* Rb2Na2HgAs2 (No. 166): DD-r2SCANH calculated band gap 1.79 eV
* LaPt (No. 194): rSCAN volume 26.6 Å³/atom
* BaMgAg2Au (No. 44): PBEsol (remark: without LO-TO splitting) top optical phonon 206 cm-1
* ordered In0.4Ga0.4Al0.2As0.4P0.6 (No. 8): r²SCAN mean electron mass 0.10 m_e
* TiFe5 (No. 216), under 5 GPa: optB88-vdW volume 11.9 Å³/atom
* HfNb2Se5Te (Cm): r2SCAN+rVV10 density 6.852 g/cm³, mean distance to the nearest neighbour 2.629 Å, lattice constant a 14.23 Å, lattice constant b 3.598 Å, lattice constant c 8.868 Å, β of the conventional cell 108.7 °
* HfTi3CN (No. 38): r²SCAN lattice constant a 3.141 Å, lattice constant b 7.029 Å, lattice constant c 7.316 Å, density 7.157 g/cm³, mean distance to the nearest neighbour 2.121 Å
* MgCd5Se6 (No. 21): PBEsol (remark: doubtful) static permittivity 10.4
* ordered In0.6Al0.4P0.4Sb0.6 (No. 160), (0001) in-plane biaxial strain of +3%, no out-of-plane cell relaxation: PBEsol0 calculated band gap 0.85 eV
* PdCo8 (No. 139), (001) plane strained biaxially by +2%: r2SCAN+rVV10 volume 11.4 Å³/atom
* Zn3Hg3Se2S4 (No. 8): r²SCAN calculated smallest direct gap 0.744 eV
* Sc3GaAlN5 (R3m), -1.5% uniaxial strain along [0001]: r²SCAN energy relative to the unstrained cell 2.519 meV/atom, uniaxial stress, positive in tension -4.100 GPa
* ordered KCuSe0.25S0.75 (No. 44), (010) plane strained biaxially by -1.2%: PBEsol (remark: without LO-TO splitting) top optical phonon 346 cm-1
* LuO2 (No. 12): HSE06 calculated smallest direct gap 5.958 eV
* ZrTiV10 (C2/m): MS1 (remark: doubtful: it includes the strain energy of another functional's geometry) energy of formation 0.10 eV/atom
* ordered Sn0.25Si0.25Ge0.5 (No. 42), (010) in-plane biaxial strain of +4.5%, no out-of-plane cell relaxation: GFN1-xTB (tight binding) energy relative to the unstrained cell 45.05 meV/atom, mean in-plane stress, positive in tension 5.386 GPa
* VCrNi8 (P4/m): r²SCAN volume 10.6 Å³/atom
* Sb3AsN4O4 (P1): PBEsol energy of formation -0.05 eV/atom
* LaSc3O6 (No. 146): vdW-DF-C09 (remark: doubtful) mean electron mass 3.25 m_e
* ordered Sr2Si0.5Ge0.5O4 (No. 22): SevenNet-0 (machine-learned potential) energy of formation -2.79 eV/atom
* InCuHfSe3 (No. 63): r²SCAN volume 23.3 Å³/atom
* V (No. 229), -1.5% uniaxial deformation along [111]: HSE06 mean Fermi velocity 5.219 10⁵ m/s
* Ti3SiN2 (No. 194): PET-MAD-S 1.6 (machine-learned potential) elastic constant C44 161.7 GPa, Poisson's ratio (Hill average) 0.237, longitudinal speed of sound in a polycrystal 8.555 km/s, transverse speed of sound in a polycrystal 5.021 km/s, elastic Debye temperature 736.5 K
* K2CdThS4 (No. 10): r²SCAN static permittivity 13.8